Simulation summary

## Pt2CoGa (I4/mmm), (213) surface
r2SCAN results
work function: 4.89 eV

## TeSe3 (No. 152)
r²SCAN+rVV10 results
G-modulus: 11 GPa
modulus of elasticity: 27 GPa

## Li2BeSi2Te2Se4 (No. 43)
r²SCANh results
ΔE_f: -0.76 eV per atom

## Mg2GeSeBr2Cl2 (No. 156)
r2SCAN results
bulk elastic modulus: 15 GPa